{"formula": "Sc-doped tetragonal (P42/nmc) HfO2 with Sc on 6.25% of cation sites and compensating vacancies on 1.56% of O sites", "case": "-1% biaxial strain relative to the polar phase's (001) plane, lowest-energy orientation for this phase, one Hf30Sc2O63 SQS cell", "xc": "LDA", "remark": "the same calculation in r2SCAN+rVV10 missed its lab check", "energy relative to the polar Pca21 film [meV per formula unit]": 45.2}
{"formula": "vacancy-compensated In-doped HfO2 in the antipolar Pbca structure, 6.25% In on cation sites, 1.56% V_O on O sites", "case": "-2% biaxial strain relative to the polar phase's (001) plane, lowest-energy orientation for this phase, one Hf30In2O63 SQS cell", "xc": "r2SCAN", "remark": "not checked against measurements", "energy relative to the polar Pca21 film [meV per formula unit]": -39.9}
{"formula": "antipolar o-phase of Hf0.5Zr0.5O2 with space group P 2_1/b 2_1/c 2_1/a (Pbca)", "case": "-2% biaxial strain relative to the polar phase's (101) plane, lowest-energy orientation for this phase, one Hf16Zr16O64 SQS cell", "xc": "LDA", "remark": "not checked against measurements", "energy relative to the polar Pca21 film [meV per formula unit]": -25.0}
{"formula": "vacancy-compensated Nd-doped ZrO2 in the antipolar Pbca structure, 6.25% Nd on cation sites, 1.56% V_O on O sites", "case": "0% biaxial strain relative to the polar phase's (001) plane, lowest-energy orientation for this phase, one Zr30Nd2O63 SQS cell", "xc": "r2SCAN+rVV10", "remark": "not checked against measurements", "energy relative to the polar Pca21 film [meV per formula unit]": -6.0}
{"formula": "monoclinic ZrO2, space group P21/c, doped with lanthanum (6.25% of cation sites) and containing 1.56% compensating oxygen vacancies", "case": "+1% biaxial strain relative to the polar phase's (001) plane, lowest-energy orientation for this phase, one Zr30La2O63 SQS cell", "xc": "r2SCAN+rVV10", "remark": "not checked against measurements", "energy relative to the polar Pca21 film [meV per formula unit]": -10.4}
{"formula": "tetragonal-phase ZrO2 with space group P42/nmc", "case": "film constrained in plane to the (101) net of the polar phase, biaxially strained by -2%, in its own energetically favored orientation", "xc": "r2SCAN+rVV10", "remark": "this method missed its lab check", "energy relative to the polar Pca21 film [meV per formula unit]": 25.8}
{"formula": "vacancy-compensated La-doped HfO2 in the antipolar Pbca structure, 6.25% La on cation sites, 1.56% V_O on O sites", "case": "+1% biaxial strain relative to the polar phase's (001) plane, lowest-energy orientation for this phase, one Hf30La2O63 SQS cell", "xc": "r2SCAN+rVV10", "remark": "not checked against measurements", "energy relative to the polar Pca21 film [meV per formula unit]": -14.7}
{"formula": "vacancy-compensated Al-doped HfO2 in the antipolar Pbca structure, 12.5% Al on cation sites, 3.12% V_O on O sites", "case": "0% biaxial strain relative to the polar phase's (001) plane, lowest-energy orientation for this phase, one Hf28Al4O62 SQS cell", "xc": "r2SCAN", "remark": "not checked against measurements; a more distorted form of the stress-free polar phase is lower", "energy relative to the polar Pca21 film [meV per formula unit]": 19.6}
{"formula": "polar orthorhombic (Pca21) Hf0.5Zr0.5O2 with Sn on 6.25% of the cation sites", "case": "clamped to the polar phase's (111) plane at -2% biaxial strain, in its own lowest orientation, one quasi-random Hf15Zr15Sn2O64 cell", "xc": "r2SCAN+rVV10", "remark": "not checked against measurements", "energy relative to the polar Pca21 film [meV per formula unit]": -0.4}
{"formula": "Ce-doped m-ZrO2 (P21/c), 12.5 cat% Ce", "case": "+2% biaxial strain relative to the polar phase's (001) plane, lowest-energy orientation for this phase, one Zr28Ce4O64 SQS cell", "xc": "r2SCAN", "remark": "not checked against measurements", "energy relative to the polar Pca21 film [meV per formula unit]": -57.1}
{"formula": "polar orthorhombic (Pca21) HfO2 with Ti on 12.5% of the cation sites", "case": "clamped to the polar phase's (111) plane at +2% biaxial strain, in its own lowest orientation, one quasi-random Hf28Ti4O64 cell", "xc": "PBEsol", "remark": "not checked against measurements", "energy relative to the polar Pca21 film [meV per formula unit]": 0.0}
{"formula": "Sr-doped tetragonal (P42/nmc) Hf0.5Zr0.5O2 with Sr on 3.12% of cation sites and compensating vacancies on 1.56% of O sites", "case": "-2% biaxial strain relative to the polar phase's (111) plane, lowest-energy orientation for this phase, one Zr16Hf15SrO63 SQS cell", "xc": "r2SCAN", "remark": "the same calculation in r2SCAN+rVV10 missed its lab check; the tetragonal cell is distorted, and is tetragonal only on average", "energy relative to the polar Pca21 film [meV per formula unit]": 15.2}
{"formula": "Ba-doped tetragonal (P42/nmc) Hf0.5Zr0.5O2 with Ba on 3.12% of cation sites and compensating vacancies on 1.56% of O sites", "case": "-1% biaxial strain relative to the polar phase's (001) plane, lowest-energy orientation for this phase, one Zr16Hf15BaO63 SQS cell", "xc": "LDA", "remark": "the same calculation in r2SCAN+rVV10 missed its lab check; the tetragonal cell is distorted, and is tetragonal only on average", "energy relative to the polar Pca21 film [meV per formula unit]": 38.0}
{"formula": "Gd-substituted polar orthorhombic HfO2 with Gd on 6.25% of cation sites and 1.56% of the O sites vacant to compensate it", "case": "-1% biaxial strain relative to the polar phase's (001) plane, lowest-energy orientation for this phase, one Hf30Gd2O63 SQS cell", "xc": "r2SCAN+rVV10", "remark": "not checked against measurements", "energy relative to the polar Pca21 film [meV per formula unit]": 0.0}
{"formula": "vacancy-compensated Lu-doped Hf0.5Zr0.5O2 in the antipolar Pbca structure, 6.25% Lu on cation sites, 1.56% V_O on O sites", "case": "0% biaxial strain relative to the polar phase's (111) plane, lowest-energy orientation for this phase, one Hf15Zr15Lu2O63 SQS cell", "xc": "HSE06 on r2SCAN+rVV10 geometries", "remark": "not checked against measurements", "energy relative to the polar Pca21 film [meV per formula unit]": -7.5}
{"formula": "Mg-substituted polar orthorhombic Hf0.5Zr0.5O2 with Mg on 6.25% of cation sites and 3.12% of the O sites vacant to compensate it", "case": "0% biaxial strain relative to the polar phase's (111) plane, lowest-energy orientation for this phase, one Hf15Zr15Mg2O62 SQS cell", "xc": "r2SCAN", "remark": "not checked against measurements", "energy relative to the polar Pca21 film [meV per formula unit]": 0.0}
{"formula": "La-doped tetragonal (P42/nmc) Hf0.5Zr0.5O2 with La on 12.5% of cation sites and compensating vacancies on 3.12% of O sites", "case": "+2% biaxial strain relative to the polar phase's (111) plane, lowest-energy orientation for this phase, one Hf14Zr14La4O62 SQS cell", "xc": "LDA", "remark": "the same calculation in r2SCAN+rVV10 missed its lab check; the polar phase is strongly distorted; the tetragonal cell is distorted, and is tetragonal only on average", "energy relative to the polar Pca21 film [meV per formula unit]": -46.0}
{"formula": "Er-substituted polar orthorhombic Hf0.5Zr0.5O2 with Er on 6.25% of cation sites and 1.56% of the O sites vacant to compensate it", "case": "-2% biaxial strain relative to the polar phase's (001) plane, lowest-energy orientation for this phase, one Hf15Zr15Er2O63 SQS cell", "xc": "LDA", "remark": "not checked against measurements", "energy relative to the polar Pca21 film [meV per formula unit]": -25.1}
{"formula": "vacancy-compensated Be-doped ZrO2 in the antipolar Pbca structure, 3.12% Be on cation sites, 1.56% V_O on O sites", "case": "0% biaxial strain relative to the polar phase's (111) plane, lowest-energy orientation for this phase, one Zr31BeO63 SQS cell", "xc": "r2SCAN", "remark": "not checked against measurements", "energy relative to the polar Pca21 film [meV per formula unit]": -3.9}
{"formula": "Lu-substituted polar orthorhombic ZrO2 with Lu on 6.25% of cation sites and 1.56% of the O sites vacant to compensate it", "case": "0% biaxial strain relative to the polar phase's (001) plane, lowest-energy orientation for this phase, one Zr30Lu2O63 SQS cell", "xc": "LDA", "remark": "not checked against measurements", "energy relative to the polar Pca21 film [meV per formula unit]": 0.0}